Simulation summary

Within PBEsol, the (10-11) surface of rhombohedral Al4C3 (R-3m) (14.4 Å film) is found to have an electron affinity of 2.95 eV.
α-lead(II) fluoride(010) (Pnma) (t_film = 3.9 Å) was studied in LAK, where its electron affinity equals 2.11 eV.